crystal  space group  case  functional  remark  result
hexagonal MgAu2Ga(10-10) surface  P63/mmc, no. 194  7.6 Å slab  vdW-DF-cx  doubtful  density of electronic states g(E) within roughly 0.2 eV on either side of the Fermi level 0.341 states/eV per atom
hexagonal NbAu2(10-10) surface  P6/mmm, no. 191  4.0 Å slab  DFT (PBEsol)  -  density of electronic states g(E) within roughly 0.2 eV on either side of the Fermi level 1.278 states/eV per atom
ScTa2Ga4  -  (101)-oriented film, ~13 Å thick, indexed on the ordered crystal's axes  DFT (PBEsol)  -  density of electronic states g(E) within roughly 0.2 eV on either side of the Fermi level 0.597 states/eV per atom
tetragonal CePd2Si2(100) surface  I4/mmm, no. 139  6.2 Å slab  DFT (PBEsol)  doubtful  density of electronic states g(E) within roughly 0.2 eV on either side of the Fermi level 1.979 states/eV per atom
Fe4ZnGa  C2/m  (110) surface, 7.0 Å film  BEEF-vdW  -  density of electronic states g(E) within roughly 0.2 eV on either side of the Fermi level 0.667 states/eV per atom; spin polarization around the Fermi energy -38.04 %; maximum atom-resolved spin moment 2.422 μB
tetragonal Ba2SrMg(110) surface  P4/mmm, no. 123  9.2 Å slab  HSE06 hybrid DFT  doubtful  density of electronic states g(E) within roughly 0.2 eV on either side of the Fermi level 1.266 states/eV per atom
Sc2InN  Cmcm  (001) surface, 9.0 Å film  AM05  -  density of electronic states g(E) within roughly 0.2 eV on either side of the Fermi level 0.562 states/eV per atom
monoclinic Sc8RuCu2(110) surface  C2/m, no. 12  8.9 Å slab  HSE06 hybrid DFT  -  density of electronic states g(E) within roughly 0.2 eV on either side of the Fermi level 0.742 states/eV per atom
rhombohedral Ca4Ag2ZnGa(11-20) surface  R-3m, no. 166  5.1 Å slab  GAM  -  density of electronic states g(E) within roughly 0.2 eV on either side of the Fermi level 0.845 states/eV per atom
hexagonal NbRu3(0001) surface  P63/mmc, no. 194  6.5 Å slab  rMS-RPBEl  -  density of electronic states g(E) within roughly 0.2 eV on either side of the Fermi level 1.140 states/eV per atom
Hf2WSi2  P4/mbm  (100) surface, 13.2 Å film  HSE06 hybrid DFT  -  density of electronic states g(E) within roughly 0.2 eV on either side of the Fermi level 0.509 states/eV per atom
tetragonal MnNiN2  I-42d, no. 122  -  r2SCAN meta-GGA  -  density of electronic states g(E) within roughly 0.2 eV on either side of the Fermi level 0.722 states/eV per atom